DFT results

Calculations on Li(Nb) in Nb6Mg3O11 (P-3m1) (1 in 12) with DFT (PBEsol) yield an energy of substitution of 1.1 eV.
Calculations on ZrScSi(100) surface (P4/nmm) (4.0 Å film) with WC yield a work function of 2.4 eV.
With PET-MAD-S 1.6 (machine-learned potential), we obtain for Y4C2Te(11-20) surface (R-3m) (5.5 Å film) a surface energy of 1.2 J m⁻².
Calculations on CuPdSc2 (P4/mmm) with r²SCAN+SOC yield a mean atomic volume of 17 Å3/atom.